Calculated properties

## CH<sub>2</sub>C(C)CHO_ads on ruthenium (10-15)
r2SCAN+rVV10//rev-vdW-DF2 results
remark: the same calculation in rev-vdW-DF2 missed its lab check
reaction energy to form it from the gases CH<sub>4</sub>, H<sub>2</sub>O and H<sub>2</sub>: 3.51 eV

## CH<sub>3</sub>C(C)C_ads on rhodium (111)
r2SCAN+rVV10//rev-vdW-DF2 results
remark: the same calculation in rev-vdW-DF2 missed its lab check; the slab's lower magnetic state isn't used
reaction energy of formation from gaseous CH<sub>4</sub> and gaseous H<sub>2</sub>: 4.50 eV

## CH<sub>2</sub>N_ads on molybdenum (110)
RPBE//rev-vdW-DF2 results
remark: the same calculation in rev-vdW-DF2 missed its lab check
reaction energy to form it from the gases CH<sub>4</sub>, NH<sub>3</sub> and H<sub>2</sub>: 0.64 eV

## CH<sub>3</sub>CH<sub>2</sub>CH<sub>2</sub>CH adsorbed on C49 TiSi<sub>2</sub>(021) with Si termination (a < c < b setting)
r2SCAN+rVV10//rev-vdW-DF2 results
remark: the same calculation in rev-vdW-DF2 missed its lab check
reaction energy of formation from gaseous CH<sub>4</sub> and gaseous H<sub>2</sub>: 2.68 eV

## Si vacancy near the Si<sub>3</sub>N<sub>4</sub>/Si(001) interface, 1.1 Å into the Si from interface 2, at a site bonded to 2 N + 2 Si, Fermi level at the VBM of Si, against Si
HISS results
remark: one site in one model; includes a wider rearrangement of the stack; not converged with the cell's size; not checked against measurements
defect formation energy E<sub>f</sub> for q = +1: 3.52 eV

## nitrogen-on-oxygen substitutional defect in amorphous indium-gallium-zinc oxide (In:Ga:Zn molar ratio of 3:2:1), avg. of 3 sites, 2 In + 2 Ga around the defect anion, E<sub>F</sub> = E<sub>CBM</sub>, vs. ½N<sub>2</sub> and ½O<sub>2</sub>
hybrid DFT (HSE06) results
remark: a learned potential made the glass; not checked against measurements, and a related check on crystals missed
E^f (q = -1): 3.66 eV

## interstitial hydrogen close to the interface of o-Hf<sub>0.5</sub>Zr<sub>0.5</sub>O<sub>2</sub>(100) with amorphous SiO<sub>2</sub>, 4.1 Å into the orthorhombic Hf0.5Zr0.5O2 from interface 1, bonded to 1 O at charge +1, bonded to 1 Hf + 1 Zr at charge -1, Fermi level at the VBM of orthorhombic Hf0.5Zr0.5O2, against H2 molecules
hybrid DFT (HSE06) results
remark: one site in one model; the H stays a proton, with its electrons on the stack's own atoms; not checked against measurements
defect formation energy E<sub>f</sub> for q = 0: 2.44 eV

## interstitial molecular O<sub>2</sub> in low-density amorphous InGaZnO<sub>4</sub> (ρ = 4.75 g/cm³), void-adjacent site where it sits as triplet O<sub>2</sub> in charge state 0, neither O bonded to a metal, E<sub>F</sub> at the CBM, relative to O<sub>2</sub> gas
HSE06 (relaxed in HSE06) results
remark: a learned potential made the glass; not checked against measurements, and a related check on crystals missed; without dispersion; one site in one model
E^f (q = -1): -0.47 eV
E^f (q = -2): -0.65 eV

## HCO(ads) on the mixed Ni–Si termination of NiSi(010) (unit cell edges b < a < c)
optB88-vdW//rev-vdW-DF2 results
remark: the same calculation in rev-vdW-DF2 missed its lab check
reaction energy to form it from the gases CH<sub>4</sub>, H<sub>2</sub>O and H<sub>2</sub>: 0.66 eV

## BH_ads on iridium (211)
RPBE//rev-vdW-DF2 results
remark: the same calculation in rev-vdW-DF2 missed its lab check
reaction energy of formation from gaseous BH<sub>3</sub> and gaseous H<sub>2</sub>: -2.18 eV

## O vacancy in the vicinity of the a-InGaZnO<sub>4</sub>/a-SiO<sub>2</sub> interface (model no. 2), interface 2, depth 0.5 Å into a-SiO<sub>2</sub>, CN(Si) = 1, CN(Zn) = 2, Fermi energy at the a-InGaZnO<sub>4</sub> VBM, molecular O<sub>2</sub> as reference
hybrid DFT (HSE06) results
remark: one site in one model; includes a wider rearrangement of the stack; not converged with the cell's size; not checked against measurements
defect formation energy E<sub>f</sub> for q = +2: -0.53 eV

## CH<sub>2</sub>C_ads on copper (111)
optB88-vdW//rev-vdW-DF2 results
remark: the same calculation in rev-vdW-DF2 missed its lab check
reaction energy of formation from gaseous CH<sub>4</sub> and gaseous H<sub>2</sub>: 3.32 eV

## AlI<sub>2</sub> on the γ-TiAl(110) surface terminated by Al
rev-vdW-DF2 results
remark: this method missed its lab check
reaction energy of formation from solid aluminum, gaseous HI and gaseous H<sub>2</sub>: -3.61 eV

## atomic Al adsorbed on Al/Sc-terminated Al3Sc(111) precovered with 13.8 Al per nm², 1.16 nm² cell
rev-vdW-DF2 results
remark: this method missed its lab check on clean surfaces
formation energy with respect to Al(s): 0.31 eV
change in adsorption energy relative to the clean surface (positive = weaker binding): 0.26 eV

## nitrogen-on-oxygen substitutional defect in amorphous indium-gallium-zinc oxide (In:Ga:Zn molar ratio of 2:1:2), oxygen position formerly bound to zinc (1.98 Å) and indium (2.08, 2.09 Å), electron chemical potential at the CBM, atomic references ½N<sub>2</sub> and ½O<sub>2</sub>
DFT (r2SCAN) results
remark: a learned potential made the glass; not checked against measurements, and a related check on crystals missed; one site in one model
E^f (q = +1): 5.31 eV
E^f (q = -1): 4.22 eV

## F interstitial defect in amorphous Ga<sub>2</sub>O<sub>3</sub>, site occupied as fluoride at defect charge -1, F shared by two Ga cations 2.00 and 2.14 Å away, electron chemical potential at the CBM, ½F<sub>2</sub> reference state
HISS results
remark: a learned potential made the glass; not checked against measurements; one site in one model
E^f (q = -1): -4.66 eV

## CH<sub>2</sub>CH adsorbate on the Si termination of TiSi(210) (axis convention b < c < a)
r2SCAN+rVV10//rev-vdW-DF2 results
remark: the same calculation in rev-vdW-DF2 missed its lab check
reaction energy of formation from gaseous CH<sub>4</sub> and gaseous H<sub>2</sub>: 1.90 eV

## intact O<sub>2</sub> molecule in the interstitial space of amorphous In–Ga–Zn oxide (In/Ga/Zn = 5/1/3), void-adjacent site where it sits as triplet O<sub>2</sub> in charge state 0, neither O bonded to a metal, E<sub>F</sub> at the CBM, relative to O<sub>2</sub> gas
HISS results
remark: a learned potential made the glass; not checked against measurements, and a related check on crystals missed; without dispersion; one site in one model
E^f (q = 0): 0.68 eV
E^f (q = -1): 0.11 eV
E^f (q = -2): -0.05 eV

## H2O/2OH defect from one additional water molecule in amorphous In-Ga-Zn-O (cation composition 1:2:1), at a site beside a void where it rests at charge 0 as two hydroxyls, with O bonded to Zn at 2.02 Å, Ga at 2.05 Å, Ga at 2.05 Å, and O bonded to Zn at 2.03 Å, In at 2.12 Å, Fermi level at the conduction band minimum, against water vapour
HISS results
remark: a learned potential made the glass; not checked against measurements, and a related check on crystals missed; without dispersion; one site in one model
E^f (q = 0): -1.16 eV

## O_i defect in amorphous In-Zn oxide, cation ratio In:Zn = 1:3, at a site where it rests at charge 0 as a peroxide ion, with O bonded to Zn at 2.06 Å, Zn at 2.06 Å, In at 2.40 Å, and O bonded to Zn at 1.96 Å, Zn at 2.16 Å, Zn at 2.24 Å, Fermi level at the conduction band minimum, against ½O2
hybrid DFT (HSE06) results
remark: a learned potential made the glass; not checked against measurements, and a related check on crystals missed; one site in one model
E^f (q = 0): 0.76 eV

## O_i point defect near the SiO<sub>2</sub>-on-Si<sub>3</sub>N<sub>4</sub> interface, 2.9 Å into the amorphous Si3N4 from interface 1, bonded to 2 Si at charge +1, bonded to 2 Si at charge -2, Fermi level at the VBM of amorphous Si3N4, against O2 molecules
hybrid DFT (HSE06) results
remark: one site in one model; includes a wider rearrangement of the stack; not checked against measurements
defect formation energy E<sub>f</sub> for q = +1: -3.77 eV
defect formation energy E<sub>f</sub> for q = 0: -3.29 eV

## TaN in P-6m2, hexagonal, neutral Ta vacancy (VTa)
RPBE on r2SCAN geometries results
remark: not checked against measurements
E<sub>f</sub> (bulk Ta reference): 3.01 eV